DFT results

1. gaseous LaCp2(SMe): PBE0-D3(BJ) d_min(La-C), central atom to ligand 2.788 Å, maximum La-C distance between the central atom and its ligands 2.801 Å, d_La-S (central atom-ligand bond) 2.720 Å, central La atomic charge from intrinsic atomic orbitals 1.08 e, q_Bader(La), central atom 1.88 e
2. isolated neutral Br–Ba atom pair, lowest electronic state found, head-on collision, by centre-of-mass energy: scalar-relativistic MP2 (remark: not checked against measurements) internuclear separation at closest approach for E = 1 eV 2.109 Å, internuclear separation at closest approach for E = 3 eV 2.026 Å, internuclear separation at closest approach for E = 10 eV 1.838 Å, internuclear separation at closest approach for E = 30 eV 1.580 Å, internuclear separation at closest approach for E = 100 eV 1.249 Å, internuclear separation at closest approach for E = 300 eV 0.953 Å
3. rutile TiO2 with 1 Al for Ti and 1 F for O in 8 formula units, lowest arrangement found, (110) film clamped to the lattice of IrO2, space group Cm: r2SCAN+rVV10 (remark: not checked against measurements) effective coordination number (ECoN) of Ti 5.1, largest Ti displacement magnitude u_max from ideal positions 0.28 Å, largest O displacement magnitude u_max from ideal positions 0.06 Å, largest F displacement magnitude u_max from ideal positions 0.15 Å
4. oxidative addition Pt(CH3)2(g) + CH3CH2I(g) → Pt(C2H5)(CH3)2I(g): transition-state theory with Eckart tunneling on PBE0-D3(BJ)//ωB97X-D3(BJ) (remark: the same calculation in ωB97M-V missed its lab check on rates; overstated, as the saddle lies below the reactants; may be far slower at low pressure; backside and radical paths weren't searched) log10 of the bimolecular rate constant in cm³/(molecule·s) at 100 °C (high-pressure limit) -12.2, log10 of the bimolecular rate constant in cm³/(molecule·s) at 200 °C (high-pressure limit) -12.8, log10 of the bimolecular rate constant in cm³/(molecule·s) at 300 °C (high-pressure limit) -13.2, log10 of the bimolecular rate constant in cm³/(molecule·s) at 400 °C (high-pressure limit) -13.4